Simulation summary

1. ZnCr₂SnO₆ [R3], Va_{O}× defect (site 1 of 2), 40-atom supercell: hybrid DFT (HSE06) mean outward shift of the defect site's first shell of neighbours -0.013 Å, largest shift of a host atom 0.300 Å
2. Ta₅Al₃ [Fmmm], Va_{Al}× defect (9-fold site), 32-atom supercell: DFT (r2SCAN) mean outward shift of the defect site's first shell of neighbours -0.028 Å, largest shift of a host atom 0.145 Å
3. SnGa₂O₄ [Ama2], Va_{Sn}× defect, 42-atom supercell: hybrid DFT (HSE06) mean outward shift of the defect site's first shell of neighbours 0.481 Å, largest shift of a host atom 1.362 Å
4. Ba₃Ti₂MnO₉ [P3̄m1], Va_{O}× defect (next to 2 Ti), 45-atom supercell: DFT (r2SCAN) mean outward shift of the defect site's first shell of neighbours 0.244 Å, largest shift of a host atom 0.308 Å